DFT results

1. ordered Ta0.5Nb0.5N (Imm2, #44), -2% biaxial strain in the (001) plane: PET-OMAD-S+D3(BJ) (machine-learned potential) strain-induced change in total energy 21.36 meV/atom, average in-plane stress (σ_xx + σ_yy)/2 (tensile > 0) -17.32 GPa